Simulation summary

r2SCAN+rVV10 gives Be2GeTe4 [P-42c] a calculated VBM–CBM gap of 0.00 eV. r²SCAN predicts that the (2-1-13) surface of Fe3Te4 [R-3] (remark: perhaps lowered by a distortion) has a specific surface energy of 0.16 J/m². r2SCAN+rVV10 gives Cd16TeS15 [Im-3m] a density of 6.10 g cm⁻³, an E_compound − E_competing phases of 59 meV atom⁻¹ and a cohesive energy (E_coh) of 2.90 eV/atom. HSE06+D3 predicts that tetragonal Ag₂AlInTe₄ [I-42m, No. 121] has an E_form of -0.33 eV/atom. r2SCAN+U+rVV10 gives rhombohedral CaNiO₃ [R-3, No. 148] a density of 4.40 g cm⁻³. r2SCAN+rVV10 gives monoclinic La₄Pd₂Te₈Th [Pm, No. 6] a magnetic moment per atom of 0.00 μB per atom. HSEsol predicts that Ba24AuIn16P31 [P1] has an atomic volume of 29.4 A^3/atom. r²SCAN predicts that tetragonal NdNi₂Si₂ [I4/mmm, No. 139] has a density of 6.76 g cm⁻³, an E_compound − E_competing phases of -50 meV atom⁻¹ and a N(EF) of 0.61 per eV per atom. HSE predicts that orthorhombic ClCu₃O [Cmme, No. 67] has a calculated VBM–CBM gap of 2.20 eV. r²SCAN predicts that the (110) surface of orthorhombic BiHf₂LuPt₃Sn₂ [C222₁, No. 20] has a specific surface energy of 1.61 J/m². r2SCAN+rVV10 gives Sr2SnTe4 [Ama2] a magnetic moment per atom of 0.00 μB per atom. r2SCAN+rVV10 predicts that monoclinic B₃FN₂O [P2₁/c, No. 14] (remark: no self-trapped carrier was found) has a STH binding energy of 0.00 eV. r2SCAN+rVV10 predicts that tetragonal zinc hydride [I-42d, No. 122] has an atomic volume of 11.4 A^3/atom. r²SCAN predicts that hexagonal B₂Co₃Y [P6/mmm, No. 191] has an incompressibility of 206 GPa. r²SCAN predicts that rhombohedral Cu₂Pd₃ [R-3m, No. 166] has a density of 10.82 g cm⁻³, an E_compound − E_competing phases of 29 meV atom⁻¹, a cohesive energy (E_coh) of 4.08 eV/atom and a N(EF) of 0.76 per eV per atom. r²SCAN predicts that SrCa2Al6C6 [Pnma] has a density of 3.44 g cm⁻³, an E_compound − E_competing phases of 94 meV atom⁻¹ and a cohesive energy (E_coh) of 5.10 eV/atom.